DFT results

With DD-RSH-CAM, we obtain for the point defect Ti_i in Ta3N5 (space group Cmcm) (remark: a lower state may be missing; this method missed its lab check on levels) an emission width at 300 K (hole capture at charge +3) of 0.54 eV.
Calculations on the point defect Cu_Mg in Al2MgO4 spinel with DD-RSH-CAM (remark: this method missed its lab check on levels) yield an emission width at 300 K (hole capture at charge -1) of 0.77 eV.
With hybrid DFT (HSE06), we obtain for the point defect Fe_Al in AlN (remark: this method missed its lab check on levels) an emission width at 300 K (hole capture at charge -1) of 0.59 eV.
With hybrid DFT (HSE06), we obtain for the point defect K_Mg in MgO (remark: not checked against measurements) an emission width at 300 K (electron capture at charge 0) of 0.67 eV.
Calculations on the point defect F_As in cubic BAs (space group F-43m) with DD-RSH-CAM yield an emission width at 300 K (electron capture at charge +1) of 0.25 eV.
Calculations on the point defect Gd_Nb in zeta-Nb2O5 with hybrid DFT (HSE06) (remark: a charge may not be stable) yield an emission width at 300 K (electron capture at charge -1) of 0.78 eV.
Calculations on the point defect Ga_C in cubic diamond (C) with DD-RSH-CAM (remark: this method missed its lab check on levels) yield an emission width at 300 K (electron capture at charge 0) of 0.40 eV.
With hybrid DFT (HSE06), we obtain for Br on Ge's site in zinc-blende GeSi (space group F-43m) (remark: a lower state may be missing) an emission width at 300 K (hole capture at charge 0) of 0.25 eV.